Computed values

We ran MACE-MPA-0 (machine-learned potential) on Fe7W [Im-3m] and found that its volume is 12.1 A^3/atom. When BeTe [F-43m] is calculated with PET-OMAD-S (machine-learned potential), the G_VRH is 38.35 GPa, the aggregate Young's modulus Y (VRH) is 94.35 GPa and the energy relative to wurtzite is -4.95 meV atom⁻¹.